{"formula": "the gas-phase dissociation GeF2(NH2)2⁺ → GeF2(NH2)⁺ + NH2", "xc": "ωB97M-V//ωB97X-D3(BJ)", "remark": "not checked against measurements", "D(0 K) [eV]": 2.35}
{"formula": "amorphous indium gallium zinc oxide with an atomic ratio of In:Ga:Zn = 5:1:3", "case": "In atom (bonded to 6 O at 2.04 to 2.41 Å) (the lower in coupling of 2 such), quenched sample no. 4, free of defects", "xc": "r2SCAN with semicore states", "remark": "such values missed their lab check, which had only other elements; a learned potential made the glass", "C_Q (e²qQ/h) of ¹¹⁵In [MHz]": -371}
{"formula": "adsorbed Cl atom on B-precovered Ru(0001), B precoverage 23.6 × 10¹⁴ cm⁻²", "case": "supercell area of 1.02 nm²", "xc": "rev-vdW-DF2", "remark": "the surface itself rearranges; the layer has a lower arrangement that the search missed; the search may have missed a lower arrangement of the layer", "q_Bader(ads) [e]": -0.67, "work-function difference between the surface with and without the adsorbate [eV]": 0.37, "highest harmonic wavenumber of the adsorbate [cm^-1]": 380}
{"formula": "Mg/Sn co-substituted wurtzite GaN with cation-site fractions of 25% Mg and 25% Sn", "case": "no applied stress, one SQS realization with cell contents Ga24Mg12Sn12N48, uniformly poled (one domain)", "xc": "HSE06", "remark": "not checked against measurements", "elastic constant C11 [GPa]": 282, "elastic constant C12 [GPa]": 113, "elastic constant C13 [GPa]": 90, "elastic constant C33 [GPa]": 287, "elastic constant C44 [GPa]": 78}
{"formula": "bare Rh(111) surface", "case": "Cl atom (bonded to Si) of intact adsorbed SiCl2, adsorbed at an areal density of 1.01/nm²", "xc": "PBEsol ΔSCF on r2SCAN+rVV10 geometries", "remark": "not checked against measurements; at best metastable, as a reacted form is lower", "Cl 2p3/2 CLS vs. Si-bonded Cl in gas-phase SiCl2 (WF of the adsorbate-free surface added) [eV]": -2.06}
{"formula": "h-BN-like AlN with 33.3% Lu substitution on the cation sublattice, layers constrained to be planar", "case": "epitaxially strained to the (0001) plane of the wurtzite phase at +2% biaxial strain, single Al32Lu16N48 SQS", "xc": "r2SCAN+rVV10", "cell volume normalised by the number of cation sites [Å³]": 22.63, "lattice constant ratio (c/a)": 1.356, "mean in-plane stress (tensile positive) [GPa]": -12.7}
{"formula": "Ti(CH3)* ⟶ Ti* + CH3* dissociation on the mixed N/Ti-terminated (100) facet of TiN", "xc": "harmonic transition-state theory on rev-vdW-DF2", "remark": "this method missed its lab check on barriers", "log10(kf/s⁻¹) at 200 °C": 0.5, "log10(kf/s⁻¹) at 300 °C": 2.8, "log10(kf/s⁻¹) at 400 °C": 4.3, "log10(k_rev/s⁻¹) at 300 °C, per site at unit coverages": 10.7}
{"formula": "Er-substituted wurtzite GaN (50% cation-site substitution)", "case": "stress-free, one Ga24Er24N48 SQS, homogeneous ferroelectric reversal along the path through the layered-hexagonal nonpolar reference", "xc": "r2SCAN+rVV10", "remark": "not checked against measurements", "barrier height for polarization switching [meV per formula unit]": 140.8, "energy offset of the reversed-polarization state from the starting state, without dopant migration [meV per formula unit]": 6.6, "Ps along c (ΔP/2) [μC cm⁻²]": 89.1}
{"formula": "hydroxylated (101) surface of α-cristobalite SiO2 with 4.9 single silanol groups nm⁻²", "case": "etch step (*CH2)(*O)2SiF + HF(g) + H2O(g) → (*O)2SiF2 + *CH3 + H2O(g) (HF breaking the Si-C back bond, with H2O as the proton's relay; CH2 in place of one of the site's O neighbours), 1.63 nm² supercell", "xc": "ωB97M-V//r2SCAN+rVV10 with a CCSD(T) cluster correction", "remark": "r2SCAN+rVV10 missed its lab check on barriers", "ΔE‡ relative to the adsorbed state [eV]": 2.46, "apparent activation barrier relative to the separated reactants [eV]": 1.32, "ETS − E_products(ads) [eV]": 2.36}
{"formula": "Ge substituting for one Al atom in the top layer of Al/Co-terminated CoAl(110)", "xc": "RPBE on rescaled rev-vdW-DF2 geometries", "remark": "the same calculation in rev-vdW-DF2 missed its lab check on pure metals", "Ge-for-Al substitution energy vs. solid germanium and aluminum [eV]": -0.06, "segregation energy relative to the equivalent site 4.1 Å below the surface (negative if this site is favored) [eV]": -0.94}
{"formula": "InGaZnO4 (amorphous, quench rate = 270 K/ps)", "case": "O atom (bonded to 1 In and 3 Ga; to 1 In and 2 Ga without the defect; 2.51 Å from the defect) at interstitial H (charge -1; as H on metal; nearest metals Ga at 1.7 Å, Zn at 1.8 Å, Zn at 2.6 Å, In at 3.0 Å and Ga at 3.1 Å)", "xc": "r²SCAN", "remark": "not checked against measurements; a learned potential made the glass; usually not the lowest form at this charge; without the cell's charged background, about 0.2 eV higher per unit of positive charge; with the core hole its sign may differ", "initial-state contribution to the O 1s binding energy shift from the average over O atoms in the defect-free film [eV]": 0.01, "initial-state O 1s core-level binding energy shift relative to the same atom in the defect-free structure [eV]": -0.08}
{"formula": "α-gallium nitride", "case": "V_Ga-As_N pair, charge -2, spin 1/2, about Cs symmetry, nucleus: Ga with 4 N at 1.87 to 1.97 Å, 3.38 Å from the atom with the most spin, mean of 2 alike", "xc": "DD-PBE0 on HSE06 geometries", "remark": "the isotropic part lacks core polarization", "⁶⁹Ga isotropic hyperfine coupling [MHz]": -19.2, "dipolar hyperfine coupling T(⁶⁹Ga) (A∥ = A_iso + 2T) [MHz]": -0.24}
{"formula": "polar Pca2₁ phase of HfO2 with 3.12 cat.% Si", "case": "zero stress, single Hf31SiO64 SQS, single domain, axis 1 ∥ long axis, axis 3 ∥ P (fluorite reference)", "xc": "r²SCAN", "remark": "not checked against measurements", "e33 [C/m²]": -1.46, "e31 [C/m²]": -2.28, "e32 [C/m²]": -1.47, "e15 [C/m²]": -0.51, "e24 [C/m²]": 0.86}
{"formula": "nickel monosilicide (NiSi)", "sg": "Pnma", "case": "substitutional Si on the Ni sublattice paired with a single Ni vacancy", "xc": "r²SCAN", "remark": "this method missed its lab check on diffusion in compounds; a lower path may exist", "c-axis migration barrier [eV]": 2.34, "c-axis diffusion activation energy Q, E_f + Em, stoichiometric composition at 300 °C [eV]": 5.86, "migration energy along c, referenced to the lowest-energy metastable state on the migration path [eV]": 2.24}
{"formula": "amorphous indium zinc oxide with an atomic In:Zn ratio of 1:5", "case": "O atom (of a hydroxyl; neighbours Zn at 1.96 Å (which has 4 O), Zn at 2.03 Å (4 O), In at 2.46 Å (4 O); H at 0.976 Å; 0.98 Å from the defect) at interstitial H (charge -1; as a hydroxyl; nearest metals Zn at 2.3 Å, Zn at 2.4 Å, Zn at 2.4 Å, Zn at 2.5 Å and In at 2.8 Å)", "xc": "LAK ΔSCF on r2SCAN geometries", "remark": "a learned potential made the glass; it may ionize in a larger cell; metals trap two of the electrons, and in HSE06 such forms are almost never as stable as charge +1; without the cell's charged background, about 0.2 eV higher per unit of positive charge", "O 1s core-level binding energy shift relative to the O average in the defect-free film [eV]": 1.21}
{"formula": "hydroxylated α-Al2O3(0001) surface with 15.3 bridging OH groups per nm²", "case": "band of the bend of OH bonded to two Al (the higher in wavenumber of 2 such; one mode per cell) at the reacting site before the step O-H* + SiH3(NSi2H6) → O-SiH3* + disilazane, 1.4 nm² surface cell", "xc": "PBEsol", "remark": "not checked against measurements", "IR intensity per cell with the field normal to the surface [km/mol]": 1.3}
{"formula": "1T-HfS2", "sg": "P-3m1", "case": "Nb on Hf's site", "xc": "DD-RSH-CAM", "remark": "this method missed its lab check on levels", "emission bandwidth at 300 K for hole capture by a center of charge 0 [eV]": 0.34}
{"formula": "the reaction AlH2(N(CH3)2)* → AlH(N(CH3)2)* + H* on Al-terminated Al3Ta(110)", "xc": "r2SCAN+rVV10//rev-vdW-DF2", "remark": "the same calculation in rev-vdW-DF2 missed its lab check; the top lies below the separated reactants or products", "energy barrier for the surface reaction from the adsorbed initial state [eV]": 0.55, "Ea,app (from the gas-phase reactant) [eV]": -2.19}
{"formula": "molybdenum (Mo)", "sg": "Im-3m", "case": "vacancy-trapped argon, argon with 14 Mo in its first coordination shell", "xc": "r2SCAN+rVV10 on rescaled r2SCAN geometries", "remark": "not checked against measurements", "ZPE-uncorrected E_bind(Ar_i–vacancy) with attraction taken as positive [eV]": 7.67, "zero-point-corrected vacancy binding energy E_bind of interstitial Ar (ZPE from r2SCAN, positive when binding is favorable) [eV]": 7.71}
{"formula": "CO/C54-TiSi2(131) (Si/Ti-terminated, axis convention a < b < c)", "xc": "detailed balance with unit sticking on rev-vdW-DF2", "remark": "this method missed its lab check on binding energies", "log10 of the desorption rate constant in s⁻¹ at 200 °C": -2.7, "log10 of the desorption rate constant in s⁻¹ at 300 °C": 0.7, "log10 of the desorption rate constant in s⁻¹ at 400 °C": 3.0}
{"formula": "electron-induced ion-pair dissociation of gaseous PH2(SiH3) into SiH3⁺ and PH2⁻", "xc": "r2SCAN-D4//ωB97X-D3(BJ)", "remark": "not checked against measurements", "thermochemical onset at 0 K [eV]": 10.03}
{"formula": "strontium titanate (SrTiO3)", "sg": "Pm-3m", "case": "cubic perovskite, (001)[100] shear, remaining stress components relaxed", "xc": "r²SCAN", "remark": "in r2SCAN the structure is unstable, or nearly so, even before it's strained", "volumetric strain at a shear strain of 21% [%]": 1.3, "volumetric strain at a shear strain of 24.5% [%]": 2.1, "volumetric strain at a shear strain of 28% [%]": 3.2, "volumetric strain at a shear strain of 31.5% [%]": 4.7, "volumetric strain at a shear strain of 35% [%]": 6.6}
{"formula": "amorphous indium gallium zinc oxide with an atomic ratio of In:Ga:Zn = 1:3:2", "case": "O atom (bonded to 2 In and 1 Ga; 2.46 Å from the defect) at interstitial H (charge +1; as a hydroxyl; nearest metals Zn at 2.4 Å, Zn at 2.5 Å, In at 2.6 Å, Ga at 2.6 Å and In at 2.7 Å)", "xc": "LAK on r2SCAN geometries", "remark": "such values missed their lab check; a learned potential made the glass; the sign means little, as η is near 1", "¹⁷O quadrupole coupling constant (C_Q) [MHz]": 4.59}
{"formula": "interstitial H near the interface of nitrided SiO2 on 4H-SiC(11-20)", "case": "3.8 Å from interface 2 in a-SiO2, bonded to 1 N for q = +1 and to 1 Si for q = -1", "xc": "TASK", "remark": "one site in one model; shallow levels aren't counted; its depth differs with its charge", "thermodynamically stable charge state with EF at the 4H-SiC valence band maximum [e]": 1, "thermodynamically stable charge state with the Fermi level at the 4H-SiC CBM [e]": -1}